Formula  Symmetry  Theory  Remark  Excess enthalpy over a mechanical mixture of Amm2 Ti2NbMo3 and Amm2 Ti2TaMo3 [meV atom⁻¹]
Ti4TaNbMo6  Cm  rVV10  doubtful: it includes the strain energy of another functional's geometry  0.276